DFT results

According to MS1, Al1 P1 Rb1 (No. 12) (remark: doubtful: it includes the strain energy of another functional's geometry) has an E_form of -0.55 eV/atom.